Simulation summary

r2SCAN+U predicts that Li4UF8 in Pnma has a bulk modulus of 60 GPa.